Calculated properties

Task: estimate the r2SCAN+rVV10 result for Fm-3m Na2S(111) on P4mm PbTiO3(100).
Answer: interface separation energy 1.06 J m⁻², shortest interfacial contact distance 2.30 angstrom and interface dipole (ID) -0.903 eV

Task: estimate the r2SCAN+rVV10 result for Fm-3m CaF2(110) on I-42d CuBSe2(101), fit 2.
Answer: interface separation energy 0.415 J m⁻², shortest interfacial contact distance 2.05 angstrom and interface dipole (ID) -1.45 eV

Q: What does r2SCAN+rVV10 with HSE06's edges give for ScTc2SiC [Cmcm] (partner: GaN(10-10))?
A: The ΦBn at the GaN(10−10) interface (r2SCAN+rVV10, HSE06 band edges) is 1.89 eV and the p-type Schottky barrier height on GaN(10−10) (r2SCAN+rVV10 with HSE06 band edges) is 1.35 eV.

Q: What does r2SCAN+rVV10 with HSE06 band edges give for cubic AlP(110) on cubic K2Se(110)?
A: The valence band offset (film relative to the substrate) is 0.906 eV and the conduction band offset (film relative to the substrate) is 0.210 eV.

Task: estimate the r2SCAN+rVV10 result for the V(110)–La2O3(0001) interface (remark: this method failed a lab check: a work of adhesion's change between two substrates).
Answer: work of interfacial separation per unit area 1.99 J m⁻², work of adhesion (lesser of the work of separation and twice the metal surface energy) 1.99 J m⁻² and wetting angle θ 109 deg

Task: estimate the r2SCAN+rVV10 result for the V(110)–β-gallia-type Al2O3(100) interface.
Answer: interfacial spacing d 2.27 angstrom

Task: estimate the r²SCAN result for the (301) surface of ErOsIr [Imma].
Answer: electron work function 3.68 eV

Q: What does r2SCAN+rVV10 with HSE06 band edges give for tetragonal TiAl3(001) on top of cubic NaCl(100) (remark: this method failed a lab check: a barrier's change between two metals on one substrate)?
A: The n-type SBH is 1.20 eV and the p-type SBH is 5.49 eV.

Q: What does r2SCAN+rVV10 give for tetragonal SnO2(100) covered by hexagonal YCu5(10-10)?
A: The shortest interfacial contact distance is 2.01 angstrom and the interface dipole (ID) is -2.70 eV.

Task: estimate the r2SCAN+rVV10 result for Mg4HgAl2Te4Se4 [I-4m2].
Answer: volumetric mass density 4.34 g/cc, energy relative to competing phases 80 meV/atom and cohesive energy Ec 3.34 eV per atom

Q: What does HSE06 with spin–orbit coupling give for the InAs–Al0.5625Ga0.4375P0.3125Sb0.6875 heterointerface, coherently strained to (001)-oriented InP?
A: The conduction band offset (second layer relative to the first layer) is 1.14 eV, the valence band offset (first layer relative to the second layer) is -0.128 eV, the computed band gap Eg of the first layer is 0.319 eV and the computed band gap Eg of the second layer is 1.33 eV.

Task: estimate the r²SCAN result for lutetium scandium oxide (LuScO3) [P63cm].
Answer: elastic shear modulus 77 GPa and modulus of elasticity 200 GPa